DFT results

Q: What does optB88-vdW give for ordered ScAgAl<sub>0.75</sub>In<sub>0.25</sub> (space group Imm2) (remark: doubtful: it includes the strain energy of another functional's geometry)?
A: The mixing energy relative to ScAgIn and ScAgAl in the P-6m2 structure is 3.068 meV atom⁻¹.